Task: estimate the hybrid DFT (HSE06) result for ScVAsPO8 (Cm, #8) (remark: doubtful: it includes the strain energy of another functional's geometry).
Answer: ΔH_mix relative to ScVP2O8 (C2/m) and ScVAs2O8 (C2/m) 7.752 meV per atom